Q: What does a fit to the RPA's screening (on r2SCAN's bands) give for Na8 S31 Ti8 (No. 1)?
A: The inverse range of the dielectric screening is 1.24 Å⁻¹.

Q: What does HSE06 give for Hg5 S8 Zn3 (No. 119)?
A: The calculated energy gap is 1.24 eV.

Q: What does r2SCAN give for Er20 Pt54 Rh1 Ru5 (No. 79)?
A: The ΔHf is -1.05 eV/atom.

Q: What does r2SCAN give for a (311) slab of Mn1 Zn4 Zr1 (No. 216)?
A: The specific surface energy is 1.32 J m⁻².

Task: estimate the r2SCAN+U, scaled to measurement result for MgZnS2 (P3m1).
Answer: Mn²⁺ emission energy (r2SCAN+U) 1.89 eV

Task: estimate the r2SCAN+U+rVV10 result for vanadium(IV) fluoride (No. 15).
Answer: ΔHf -2.96 eV/atom
Measurements on VF4 (P21/c) find a formation enthalpy of -335.4 kcal/mol, or -2.909 eV/atom (298 K).

Q: What does r2SCAN give for K1 Mn1 Te2 (No. 119)?
A: The magnetic moment per atom is 1.00 Bohr magnetons per atom.

Task: estimate the r2SCAN result for In1 Na26 Nb7 O32 (No. 1).
Answer: ΔHf -2.27 eV/atom